First-principles data

grain-boundary diffusion of Hf along the Σ11 (113)[1-10] symmetric tilt boundary of fcc Ir by GGA-PBEsol (remark: the same calculation in r2SCAN missed its lab check) -> migration energy of the substitutional hafnium–iridium vacancy complex along [1-10] 2.14 eV, migration energy of the substitutional hafnium–iridium vacancy complex along [33-2] 3.16 eV